DFT results

Compound & Space group & Method & Result \\
\hline
F6 Ra2 Zn1 & No. 139 & DFT (r2SCAN) & m_n* parallel to the (001) plane 0.48 m_0; electron effective mass along c 0.54 m_0 \\
Ba1 O3 Sb1 & No. 148 & r²SCAN shifted to the HSE06 gap & RI (long-wavelength limit) 2.35; ε_∞ 5.53; real refractive index (589 nm) 2.64; birefringence in the long-wavelength limit 0.014; birefringence at a wavelength of 589 nm 0.021; direct absorption onset at α = 1 μm⁻¹ 2.73 eV \\
Cs2 O4 Sn1 Ti1 & No. 59 & DFT (r2SCAN) & Bader partial charge averaged over Cs sites 0.82 e; Bader partial charge averaged over Ti sites 2.18 e; Bader partial charge averaged over Sn sites 1.36 e; Bader partial charge averaged over O sites -1.30 e \\
C16H14N4O5 & No. 2 & r²SCAN+rVV10 & N 2p PDOS per atom integrated over occupied states 3.3; occupied N 2p band center relative to the valence band maximum -4.61 eV \\
Ag1 As2 O8 Sr2 & No. 12 & DFT (r2SCAN) & O 2p PDOS per atom integrated over occupied states 5.0; occupied O 2p band center relative to the valence band maximum -2.93 eV \\
C2 Sc2 V1 & No. 15 & DFT (r2SCAN) & σ_abs/V for a small spherical nanoparticle in water at λ = 400–700 nm 13 μm²/μm³; σ_abs/V for a small spherical nanoparticle in water at λ = 700–1350 nm 9.4 μm²/μm³ \\
La3 Pt4 Sn4 & No. 71 & DFT (r2SCAN) & nearest-neighbour Pt–Sn distance 2.73 Å; nearest-neighbour La–Pt distance 3.17 Å \\
ordered W0.75Mo0.25Fe2 & No. 156 & DFT (r2SCAN) & elastic stiffness constant C11 385 GPa; elastic stiffness constant C12 141 GPa; elastic stiffness constant C13 133 GPa; elastic stiffness constant C33 394 GPa; elastic stiffness constant C44 106 GPa; elastic stiffness constant C14 -0.9 GPa \\
C14H10N2O & No. 4 & r²SCAN+rVV10 & C 2p PDOS per atom integrated over occupied states 2.7; occupied C 2p band center relative to the valence band maximum -5.10 eV; H 1s PDOS per atom integrated over occupied states 0.7; occupied H 1s band center relative to the valence band maximum -6.17 eV; O 2p PDOS per atom integrated over occupied states 4.6; occupied O 2p band center relative to the valence band maximum -4.86 eV \\
Er3 Pd8 Sb4 & No. 225 & DFT (r2SCAN) & bare plasma frequency ω_pl 2.53 eV; RMS Fermi velocity 2.75 ×10⁵ m/s; ρ_0 × λ 26.6 ×10⁻¹⁶ Ω m² \\
Au3 Hf2 Pd1 & No. 99 & DFT (r2SCAN) & cell volume per atom 18 Å^3/atom \\
Cl1 Cu1 Se2 & No. 14 & r²SCAN+rVV10 & Pugh's ductility index (B/G) 1.88; longitudinal elastic wave velocity (v_l) 2.93 km s⁻¹; shear sound velocity 1.63 km s⁻¹; average acoustic velocity 1.82 km s⁻¹; Debye temp. 190 K; minimum phonon thermal conductivity 0.42 W m⁻¹ K⁻¹ \\